Calculated properties

r²SCAN predicts that KLa4AsTe4 (space group R-3m) has a bulk modulus of 42 GPa.
r²SCAN predicts that MgScHf2N4 (space group #119) has a bulk modulus of 232 GPa.